Simulation summary

Q: What does r2SCAN give for intermetallic Y2RuGa3 in R-3m, #166?
A: The optical dielectric constant (real part, 633 nm) is 0.55 and the optical dielectric constant (imaginary part, 633 nm) is 19.

Task: estimate the r2SCAN result for intermetallic Zr3AuZn2 in P4/mmm, #123.
Answer: free-carrier plasma energy without interband screening 3.26 eV, lowest principal unscreened plasma frequency 2.69 eV, lowest bulk plasmon energy 14.02 eV, plasmonic quality factor −ε_1/ε_2 at 633 nm 0.11, solar-weighted absorptance of an optically thick sample 43 % and visible transmittance T_vis at a film thickness of 10 nm 25 %

Task: estimate the r2SCAN result for intermetallic La4RhIrAu2 in P2/m, #10.
Answer: Fermi-level DOS including spin-orbit effects 0.44 per eV per atom

Q: What does r2SCAN+rVV10 give for RbLiCdCl4 in P21/m?
A: The enthalpy of formation is -1.85 eV/atom.

Task: estimate the r2SCAN+rVV10 result for TlCeAgS3 in Cmcm.
Answer: average QTAIM charge of Tl 0.65 e, average QTAIM charge of Ag 0.31 e, average QTAIM charge of Ce 1.93 e and average QTAIM charge of S -0.96 e

Q: What does r2SCAN give for intermetallic La3Pt3Ga in C2/m, #12?
A: The electronic DOS at the Fermi energy is 0.68 per eV per atom.

Task: estimate the r2SCAN result for intermetallic Y3Co2 in Pnnm, #58.
Answer: μ_0M_s 0.062 T and Fermi-level spin polarization 22 %

Task: estimate the r2SCAN result for intermetallic HfZr in Pmma, #51.
Answer: interband imaginary permittivity ε″ at 3 eV 18 and interband imaginary permittivity ε″ at 5 eV 6.9

Q: What does r2SCAN give for intermetallic Sc6RuIr5 in Cmmm, #65?
A: The shear elastic modulus is 87.9 GPa, the E-modulus is 226 GPa, the Poisson's ratio (μ) is 0.29, the mass per unit volume is 11.2 g/cm³, the bulk modulus −V(∂P/∂V) is 177 GPa and the universal anisotropic index is 0.00.

Q: What does r2SCAN give for TaNi2 in I4/mmm?
A: The C11 is 302 GPa, the C12 is 235 GPa, the C13 is 155 GPa, the C33 is 418 GPa, the C44 is 89.8 GPa and the C66 is 151 GPa.

Q: What does r2SCAN give for the lead zirconium vanadium oxide PbZrV2O8 in P-3m1, #164?
A: The conduction-band effective mass parallel to the ab plane is 1.1 m_0 and the electron effective mass along the c axis is 13 m_0.

Task: estimate the r2SCAN result for the lanthanum copper aluminum oxide La4CuAl3O12 in Im-3m, #229.
Answer: average Bader volume of La 16.8 Å^3, average Bader volume of Cu 6.8 Å^3, average Bader volume of Al 3.0 Å^3 and average Bader volume of O 11.4 Å^3